DFT results

With ωB97M-V//ωB97X-D3(BJ), we obtain for the unimolecular decomposition of the isolated Hf(NH2)3 cation to Hf(NH2)2 + NH2⁺ (remark: not checked against measurements; the spin-orbit correction may lower a closed shell slightly too much) a 0 K dissociation energy of 9.60 eV. With ωB97X-D3(BJ), we obtain for gaseous Zr(OiPr)4 (name: tetraisopropoxozirconium) a Zr Hirshfeld charge of 0.81 e and a Hirshfeld charge on each isopropoxo ligand of -0.20 e. Calculations on dissociative electron attachment to gas-phase BBr3 yielding Br⁻ and BBr2 with ωB97M-V//ωB97X-D3(BJ) (remark: not checked against measurements) yield a thermodynamic threshold energy at 0 K of 1.02 eV. Calculations on cleavage on the (100) plane of iridium (space group Fm-3m) (cleaved between atomic layers spaced 1.92 Å apart) with r2SCAN yield an unrelaxed E_sep (opening δ = 0.15 Å) of 0.221 J m-2, an unrelaxed E_sep (opening δ = 0.3 Å) of 0.760 J m-2, an unrelaxed E_sep (opening δ = 0.45 Å) of 1.445 J m-2, an unrelaxed E_sep (opening δ = 0.52 Å) of 1.784 J m-2, an unrelaxed E_sep (opening δ = 0.6 Å) of 2.172 J m-2 and an unrelaxed E_sep (opening δ = 0.8 Å) of 3.089 J m-2. Calculations on a Ti atom (bonded to 5 N at 2.01 to 2.15 Å; 3.0 Å from the defect's centre; in the electrode's outer plane) at C on O's site (2.7 Å into the amorphous SiO2 from the electrode's outer plane) in a stack of amorphous SiO2 between TiN(001) electrodes with 1.7 more O per nm² with PBEsol ΔSCF on r2SCAN geometries (remark: atoms' shifts narrowly missed their lab check; one small model of the interface; atoms move off their sites) yield a change in the same atom's Ti 2p binding energy on introducing the defect of 0.06 eV, an initial-state contribution to the Ti 2p core-level shift relative to the same atom without the defect of 0.09 eV and a contribution of final-state screening to the titanium 2p XPS shift compared with the same atom without the defect of -0.03 eV. With HSE06 ΔSCF on r2SCAN geometries, we obtain for the Mg_In defect in zinc-blende indium phosphide (space group F-43m) (charge -1, atom: P with 1 Mg at 2.51 Å and 3 In at 2.53 Å, 2.5 Å from the defect) (remark: such values missed their lab check, which had only other elements; one k-point can split like atoms by about 0.3 eV) a P 2p core-level shift relative to the perfect crystal of -0.61 eV. With LAK on r2SCAN geometries, we obtain for an H atom (neighbours Zn at 1.53 Å (which has 2 O); nearest O at 3.10 and 3.13 Å) at an O vacancy holding one H (charge -1; as H on metal; the missing O was bonded to 2 In and 1 Zn; nearest metals In at 1.4 Å, In at 2.4 Å, Zn at 2.6 Å, Ga at 3.1 Å and In at 3.7 Å) in InGaZnO4 in a low-density amorphous state at 4.75 g/cm³ (remark: such values missed their lab check, which had only other elements; a learned potential made the glass; metals trap two of the electrons, and in HSE06 such forms are almost never as stable as charge +1) a NQCC C_Q for ²H of 0.077 MHz and an EFG asymmetry parameter η of 0.03. Calculations on the gas-phase reaction TiCl4 + C6H5OH → Ti(OC6H5)Cl3 + HCl (second reactant: a molecular model of a phenolic hydroxyl; surface modeled: an oxidised carbon mask, or a resist) with transition-state theory with Eckart tunneling on PW6B95-D3(BJ)//ωB97X-D3(BJ) (remark: not checked against measurements) yield a log10 k at 100 °C (high-pressure limit, k in cm³ molecule⁻¹ s⁻¹) of -19.4, a log10 k at 200 °C (high-pressure limit, k in cm³ molecule⁻¹ s⁻¹) of -18.4, a log10 k at 300 °C (high-pressure limit, k in cm³ molecule⁻¹ s⁻¹) of -17.8 and a log10 k at 400 °C (high-pressure limit, k in cm³ molecule⁻¹ s⁻¹) of -17.3. With r2SCAN, we obtain for an In atom (bonded to 5 O; 3.46 Å from the defect) at an O vacancy (charge +2; the missing O was bonded to 2 In and 1 Zn; nearest metals In at 2.6 Å, In at 2.6 Å, Zn at 2.9 Å, Ga at 3.1 Å and In at 3.5 Å) in amorphous In-Ga-Zn-O (In:Ga:Zn = 3:1:1) (remark: such values missed their lab check, which had only other elements; a learned potential made the glass; includes a lasting rearrangement of the glass) a C_Q (e²qQ/h) of ¹¹⁵In of 214 MHz and an EFG asymmetry parameter η of 0.76. Calculations on the reaction Rh(MeCp)(chd)* → Rh(cyclo[CH2CHCHCHCHCH])(MeCp)* + H* on Rh(211) (chd: 1,3-cyclohexadiene) with optB88-vdW//rev-vdW-DF2 (remark: the same calculation in rev-vdW-DF2 missed its lab check; DFT didn't follow the whole path) yield an activation barrier relative to the adsorbed reactant of 0.06 eV and an energy of the activated complex relative to the reactant in the gas phase of -3.01 eV. With HSE06 on r2SCAN geometries, we obtain for a Zn atom (bonded to 4 O; 3.94 Å from the defect) at interstitial H (charge +1; as a hydroxyl; nearest metals Zn at 2.4 Å, Zn at 2.5 Å, Zn at 2.5 Å, Zn at 2.6 Å and Ga at 2.8 Å) in amorphous In-Ga-Zn-O (In:Ga:Zn = 1:3:6) (remark: such values missed their lab check; a learned potential made the glass) a C_Q(⁶⁷Zn) of 15.2 MHz. Calculations on the Ga_Si defect in 4H-silicon carbide (4H polytype, charge 0, spin 1/2, on the hexagonal site of Si, about C1 symmetry, nucleus: C with 4 Si at 1.89 to 1.90 Å, 6.05 Å from the atom with the most spin) with PBEsol on HSE06 geometries yield an isotropic ¹³C hyperfine coupling constant of 3.11 MHz, a dipolar ¹³C hyperfine coupling constant T (A∥ = a_iso + 2T) of 5.10 MHz and a spin-up minus spin-down electron count in the atom's Voronoi cell of 0.046 electrons. With ωB97M-V//r2SCAN+rVV10, we obtain for the reaction Ru(EtCp)* + H2 → RuH* + EtCpH on methylated amorphous SiO2 (a model of SiOCH), with 2.8 Si-CH3 and 1.4 OH per nm², carrying the product of O-H* + Ru(EtCp)2 → O-Ru(EtCp)* + EtCpH (surface cell area 1.45 nm²) (remark: not checked against measurements; one patch of a glass that a learned potential made; the precursor's own reaction is doubtful; the slab may have a lower form) a reaction energy from the separated reactants to the adsorbed products of 1.48 eV, an E(separated products) − E(separated reactants) of 3.08 eV, a net reaction energy with reactants and products at infinite separation and the surface annealed of 2.91 eV and an energy of desorption of the volatile product of 1.60 eV. With LDA, we obtain for a rutile-based superlattice of TiO2 and SnO2 layered parallel to the (110) plane (2 + 1 cation planes per period, relaxed to zero stress, P2/m, axes of the ideal rutile cell chosen so that a ≤ b) (remark: not checked against measurements; the rutile cell can't hold a distortion that may lower it) a cell length a of 4.626 Å, a length of lattice vector b of 4.637 Å, a lattice parameter c of 3.013 Å, a volume per f.u. of 32.31 Å^3 and a maximum absolute deviation of the lattice angles α, β, γ from 90° of 0.8 °. With rev-vdW-DF2, we obtain for silver incorporated at one Si lattice site 0.4 Å beneath the NbSi2(10-12) surface (Si-terminated) (remark: this method missed its lab check on pure metals) a substitutional formation energy E_form (Ag supplied by solid silver, Si removed to solid silicon) of 1.12 eV and a ΔE_seg (this site minus the equivalent site at 4.1 Å depth) of -1.26 eV. With r2SCAN+rVV10, we obtain for wz-Al0.67Sc0.33N with a cation-site Lu concentration of 4.17% (zero stress, one Al30Sc16Lu2N48 special quasirandom structure (SQS)) (remark: not checked against measurements) an a-axis lattice parameter of 3.291 Å and a lattice constant c of 4.995 Å.